{"compound": "GeSb2Se4", "space_group": "R3m", "method": "r2SCAN+rVV10", "directionally averaged hole effective mass (harmonic mean) [m_0]": 0.149}
{"compound": "InAlMg4B12", "space_group": "Immm", "method": "DFT-PBEsol", "average distance between In and its 12 nearest neighbours [Å]": 2.498}
{"compound": "WGeSn", "space_group": "C2/m", "system": "(100) surface, 4.3 Å film", "method": "PET-OMAD-S (machine-learned potential)", "surface formation energy [J/m²]": 1.2}
{"compound": "stishovite (silica)", "space_group": "P4_2/mnm", "system": "(1 1 0)-oriented surface, thickness t = 5.9 Å", "method": "DFT-PBEsol", "conduction band minimum below the vacuum level [eV]": 4.1, "experiment": "SiO2 (amorphous): electron affinity = 0.9 eV (300 K, approximate)"}